{"formula": "intermetallic RuIrCu", "sg": "P4/nmm", "xc": "r²SCAN+D3(BJ)-ATM", "heat of formation [eV/atom]": 0.05}
{"formula": "(110) intermetallic LaAu2 surface", "sg": "Imma", "case": "9.8 Å thick", "xc": "r²SCAN+D3(BJ)+SOC", "remark": "doubtful: it includes the strain energy of another functional's geometry", "surface energy per unit area [J/m^2]": 1.32}
{"formula": "(10-11) intermetallic ThCd2 surface", "sg": "P6/mmm", "case": "15.9 Å thick", "xc": "rev-vdW-DF2", "vacuum work function [eV]": 3.90}
{"formula": "SrMgPtGa2", "sg": "Imm2", "case": "(100) surface, 8.7 Å film", "xc": "TM", "DOS near EF (about ±0.2 eV) [states/eV per atom]": 0.664}
{"formula": "BeZn4Te5", "sg": "Cm", "xc": "r2SCAN", "median optical excitation energy [eV]": 4.987}
{"formula": "Mo3SnS6Se2", "sg": "P3m1", "case": "neutral S vacancy (site 6 of 6), 36-atom cell", "xc": "HSE06", "DOS near EF (about ±0.4 eV) [states/eV per atom]": 0.065}
{"formula": "ordered GaAs0.6Sb0.4", "sg": "Cm", "case": "Ge-on-Sb substitution (Ge_Sb), 1 out of 6", "xc": "r2SCAN", "calculated largest spacing between adjacent energy levels near the Fermi level [eV]": 0.209, "calculated ε(lowest unoccupied) − ε(highest occupied) [eV]": 0.000, "observed": "GaAs0.6Sb0.4 (alloy, F-43m): band gap = 0.95 eV (298 K, E0 transition; flash-evaporated films and bulk samples, optical measurement)"}
{"formula": "(110) intermetallic Sc2RuCo surface", "sg": "Fm-3m", "case": "11.0 Å thick", "xc": "HSE12s", "calculated band gap [eV]": 0.00}